First-principles data

formula & symmetry & method & static dielectric constant ε0 \\
\hline
InGaF6 & R-3 & r²SCAN & 6.0 \\
CaVSi2O6 & C2/c & r²SCAN+U and HSE06 & 7.9 \\